Simulation summary

* CeSrO3 [P3m1, No. 156], (0001)-plane biaxial strain: -3%: PBE energy relative to the unstrained cell 22.28 meV/atom, mean in-plane stress, positive in tension -7.682 GPa